Computed values

[r2SCAN] Ga2ZnAg6 (space group C2/m): nearest-neighbour bond length d(Ag–Zn) = 2.68 Å, nearest-neighbour bond length d(Ag–Ga) = 2.69 Å
[r2SCAN+U] Ni3P3O11 (space group P21/c): nearest-neighbour bond length d(P–O) = 1.48 Å, nearest-neighbour bond length d(Ni–O) = 1.91 Å
[r2SCAN] HfCu2Au2 (space group R-3m): nearest-neighbour Cu–Cu distance = 2.39 Å, nearest-neighbour bond length d(Cu–Au) = 2.63 Å, nearest-neighbour bond length d(Hf–Cu) = 2.78 Å
[r2SCAN+rVV10] Pa2Se4I (space group Ima2): nearest-neighbour bond length d(Pa–Se) = 2.77 Å, nearest-neighbour bond length d(Pa–I) = 3.15 Å
[r2SCAN] ScRu5Ga4 (space group P4/mmm): nearest-neighbour bond length d(Ru–Ga) = 2.58 Å, nearest-neighbour bond length d(Sc–Ru) = 2.74 Å
[r2SCAN] Ir2Mg2Si (space group Immm): nearest-neighbour bond length d(Ir–Si) = 2.33 Å, nearest-neighbour bond length d(Mg–Ir) = 2.81 Å
[r2SCAN] PtAgF6 (space group C2/c): nearest-neighbour bond length d(Pt–F) = 1.93 Å, nearest-neighbour bond length d(Ag–F) = 2.16 Å
[r2SCAN+U] VCr2O5 (space group I41/amd): nearest-neighbour bond length d(V–O) = 1.76 Å, nearest-neighbour bond length d(Cr–O) = 1.97 Å
[r2SCAN] V2LiO6H (space group C2/c): nearest-neighbour bond length d(O–H) = 1.20 Å, nearest-neighbour bond length d(V–O) = 1.62 Å, nearest-neighbour bond length d(Li–O) = 1.95 Å
[r2SCAN] TcSc2Na2O6 (space group C2/m): nearest-neighbour bond length d(Tc–O) = 2.02 Å, nearest-neighbour bond length d(Sc–O) = 2.09 Å, nearest-neighbour bond length d(Na–O) = 2.41 Å
[r2SCAN] Cu4GeP10 (space group R3m): nearest-neighbour P–P distance = 2.17 Å, nearest-neighbour bond length d(Cu–P) = 2.21 Å, nearest-neighbour bond length d(Ge–P) = 2.56 Å
[r2SCAN] Sc3AsTe2 (space group C2/m): nearest-neighbour bond length d(Sc–As) = 2.70 Å, nearest-neighbour bond length d(Sc–Te) = 2.88 Å
[r2SCAN] Mg3Eu4H14 (space group P-62m): nearest-neighbour bond length d(Mg–H) = 1.87 Å, nearest-neighbour bond length d(Eu–H) = 2.37 Å
[r2SCAN] Zr10Ga6N (space group P-31m): nearest-neighbour bond length d(Zr–N) = 2.33 Å, nearest-neighbour bond length d(Zr–Ga) = 2.80 Å, nearest-neighbour Zr–Zr distance = 2.86 Å
[r2SCAN+rVV10] BiRhSr2N (space group P4/mmm): nearest-neighbour bond length d(Rh–N) = 1.87 Å, nearest-neighbour bond length d(Sr–N) = 2.84 Å, nearest-neighbour bond length d(Sr–Bi) = 3.41 Å
[r2SCAN+rVV10] CuNiC4N4 (space group Cmcm): nearest-neighbour bond length d(C–N) = 1.16 Å, nearest-neighbour bond length d(Ni–C) = 1.83 Å, nearest-neighbour bond length d(Cu–N) = 1.92 Å
[r2SCAN] GaNi2Mg (space group Fm-3m): nearest-neighbour bond length d(Mg–Ni) = 2.53 Å, nearest-neighbour bond length d(Ni–Ga) = 2.53 Å
[r2SCAN] AuPt2LaSi (space group P4/nmm): nearest-neighbour bond length d(Pt–Si) = 2.33 Å, nearest-neighbour bond length d(Pt–Au) = 2.84 Å, nearest-neighbour bond length d(La–Pt) = 3.08 Å
[r2SCAN] RaCaOsO6 (space group P312): nearest-neighbour bond length d(Os–O) = 1.85 Å, nearest-neighbour bond length d(Ca–O) = 2.29 Å, nearest-neighbour bond length d(Ra–O) = 2.77 Å
[r2SCAN] CoCa2LiH6 (space group Fm-3m): nearest-neighbour bond length d(Co–H) = 1.71 Å, nearest-neighbour bond length d(Li–H) = 1.86 Å, nearest-neighbour bond length d(Ca–H) = 2.53 Å
[r2SCAN+U] IrCoCa2O6 (space group P21/c): nearest-neighbour bond length d(Ir–O) = 1.93 Å, nearest-neighbour bond length d(Co–O) = 2.05 Å, nearest-neighbour bond length d(Ca–O) = 2.31 Å
[r2SCAN] IrGaAl (space group Pnma): nearest-neighbour bond length d(Ir–Ga) = 2.52 Å, nearest-neighbour bond length d(Ir–Al) = 2.60 Å
[r2SCAN+rVV10] LiIn2PaSe4 (space group P2/m): nearest-neighbour bond length d(Pa–Se) = 2.69 Å, nearest-neighbour bond length d(Li–Se) = 2.75 Å, nearest-neighbour bond length d(In–Se) = 3.18 Å
[r2SCAN] Sc3IrO (space group Pm-3m): nearest-neighbour bond length d(Sc–O) = 2.15 Å, nearest-neighbour bond length d(Sc–Ir) = 3.03 Å
[r2SCAN+rVV10] C12H15ClFN (space group P21): nearest-neighbour bond length d(H–N) = 1.05 Å, nearest-neighbour bond length d(C–H) = 1.07 Å, nearest-neighbour C–C distance = 1.20 Å, nearest-neighbour bond length d(C–F) = 1.35 Å, nearest-neighbour bond length d(H–Cl) = 2.04 Å
[r2SCAN+rVV10] CdTlLiSe3 (space group Cm): nearest-neighbour bond length d(Li–Se) = 2.48 Å, nearest-neighbour bond length d(Cd–Se) = 2.61 Å, nearest-neighbour bond length d(Tl–Se) = 2.61 Å
[r2SCAN] Sr4RhSb (space group C2/c): nearest-neighbour bond length d(Sr–Rh) = 3.05 Å, nearest-neighbour bond length d(Sr–Sb) = 3.42 Å
[r2SCAN] CuZr4C2 (space group Cmcm): nearest-neighbour bond length d(Zr–C) = 2.29 Å, nearest-neighbour bond length d(Zr–Cu) = 2.63 Å
[r2SCAN] W4VTa5 (space group P4/mmm): nearest-neighbour bond length d(Ta–W) = 2.77 Å, nearest-neighbour bond length d(Ta–V) = 2.78 Å
[r2SCAN+U] Pu2Ba3LiO9 (space group P1): nearest-neighbour bond length d(Pu–O) = 1.98 Å, nearest-neighbour bond length d(Li–O) = 2.07 Å, nearest-neighbour bond length d(Ba–O) = 2.78 Å
[r2SCAN+rVV10] AuK4CsAs2 (space group P63/mmc): nearest-neighbour bond length d(Au–As) = 2.50 Å, nearest-neighbour bond length d(K–As) = 3.23 Å, nearest-neighbour bond length d(Cs–Au) = 3.35 Å
[r2SCAN+rVV10] ZnNaCl3 (space group C2/c): nearest-neighbour bond length d(Zn–Cl) = 2.22 Å, nearest-neighbour bond length d(Na–Cl) = 2.72 Å